Computed values

NdNaO<sub>2</sub> [I4<sub>1</sub>/amd], U: 5, valence: 3
functional: r2SCAN+U, with Nd³⁺ and U = 5 eV
energy gap E<sub>g</sub> including the 4f states at the r2SCAN+U level: 4.16 eV